- SnIr4Y5 (No. 123): r2SCAN average QTAIM charge of Y 1.66 e, average QTAIM charge of Ir -1.79 e, average QTAIM charge of Sn -1.14 e
- Sn3RhNb12 (No. 47): r2SCAN average QTAIM charge of Nb 0.39 e, average QTAIM charge of Rh -1.64 e, average QTAIM charge of Sn -0.99 e
- Sn2GaPt2RhY3 (No. 38): r2SCAN average QTAIM charge of Y 1.74 e, average QTAIM charge of Rh -1.23 e, average QTAIM charge of Pt -1.84 e, average QTAIM charge of Ga -0.10 e, average QTAIM charge of Sn -0.10 e
- In2Ti6Si (No. 189): r2SCAN average QTAIM charge of Ti 0.89 e, average QTAIM charge of In -1.52 e, average QTAIM charge of Si -2.32 e
- CsLiSO4 (P21/c): r2SCAN average QTAIM charge of Cs 0.91 e, average QTAIM charge of Li 0.91 e, average QTAIM charge of S 4.09 e, average QTAIM charge of O -1.48 e
- Ru2YGeP (No. 107): r2SCAN average QTAIM charge of Y 1.77 e, average QTAIM charge of Ru -0.52 e, average QTAIM charge of Ge -0.14 e, average QTAIM charge of P -0.60 e
- TiUK2Se4 (No. 10): r2SCAN+rVV10 average QTAIM charge of K 0.79 e, average QTAIM charge of U 1.90 e, average QTAIM charge of Ti 1.51 e, average QTAIM charge of Se -1.25 e
- ordered Cs0.5Rb0.5PbSb (No. 156): r2SCAN+rVV10 average QTAIM charge of Cs 0.68 e, average QTAIM charge of Rb 0.73 e, average QTAIM charge of Pb 0.01 e, average QTAIM charge of Sb -0.71 e
- PbS2 (Pa-3): r2SCAN+rVV10 average QTAIM charge of Pb 1.07 e, average QTAIM charge of S -0.53 e
- MnCrSi2 (No. 4): r2SCAN average QTAIM charge of Cr 0.47 e, average QTAIM charge of Mn 0.12 e, average QTAIM charge of Si -0.29 e
- Sr2Cr2OSe2F2 (I4/mmm): r2SCAN average QTAIM charge of Sr 1.63 e, average QTAIM charge of Cr 1.25 e, average QTAIM charge of O -1.39 e, average QTAIM charge of Se -1.32 e, average QTAIM charge of F -0.87 e
- Rb3MgCd2Br9 (P-3m1): r2SCAN+rVV10 average QTAIM charge of Rb 0.88 e, average QTAIM charge of Mg 1.72 e, average QTAIM charge of Cd 1.11 e, average QTAIM charge of Br -0.73 e
- ordered Zr1.5Ti1.5Au (No. 25): r2SCAN average QTAIM charge of Zr 0.81 e, average QTAIM charge of Ti 0.81 e, average QTAIM charge of Au -2.42 e
- Sr8P5Se (No. 82): r2SCAN+rVV10 average QTAIM charge of Sr 1.40 e, average QTAIM charge of P -1.93 e, average QTAIM charge of Se -1.52 e
- In2YLa6 (No. 12): r2SCAN average QTAIM charge of La 0.41 e, average QTAIM charge of Y 0.92 e, average QTAIM charge of In -1.69 e
- In3Au4La (No. 166): r2SCAN average QTAIM charge of La 1.70 e, average QTAIM charge of Au -0.90 e, average QTAIM charge of In 0.63 e
- C24H36N2O6S2 (No. 2): r2SCAN+rVV10 average QTAIM charge of C 0.00 e, average QTAIM charge of H 0.11 e, average QTAIM charge of O -1.41 e, average QTAIM charge of N -1.15 e, average QTAIM charge of S 3.41 e
- RuTlNaF6 (No. 149): r2SCAN average QTAIM charge of Na 0.91 e, average QTAIM charge of Tl 0.94 e, average QTAIM charge of Ru 2.20 e, average QTAIM charge of F -0.67 e
- Nb2WRh9 (P4/mmm): r2SCAN average QTAIM charge of Nb 1.50 e, average QTAIM charge of W 1.13 e, average QTAIM charge of Rh -0.46 e
- OsPr3I3 (No. 11): r2SCAN+rVV10 average QTAIM charge of Pr 1.46 e, average QTAIM charge of Os -2.20 e, average QTAIM charge of I -0.73 e
- C17H14F3N3O2S (No. 2): r2SCAN+rVV10 average QTAIM charge of C 0.17 e, average QTAIM charge of H 0.13 e, average QTAIM charge of O -1.40 e, average QTAIM charge of N -1.02 e, average QTAIM charge of S 3.24 e, average QTAIM charge of F -0.68 e
- PaCe2K3Te6 (No. 12): r2SCAN+rVV10 average QTAIM charge of K 0.79 e, average QTAIM charge of Ce 1.68 e, average QTAIM charge of Pa 1.86 e, average QTAIM charge of Te -1.27 e
- SnZnSi2O6 (No. 15): r2SCAN average QTAIM charge of Zn 1.38 e, average QTAIM charge of Sn 1.47 e, average QTAIM charge of Si 3.34 e, average QTAIM charge of O -1.59 e
- Al2FeO4 (No. 74): r2SCAN+U average QTAIM charge of Fe 1.44 e, average QTAIM charge of Al 2.57 e, average QTAIM charge of O -1.65 e